compound	method	remark	energy of the singlet state with respect to the triplet state [kJ mol⁻¹]
gaseous IrCp(CO)	ωB97M-V//ωB97X-D3(BJ)	the singlet is spin-contaminated, so the true gap may be twice this; strong spin-orbit coupling is left out	9.7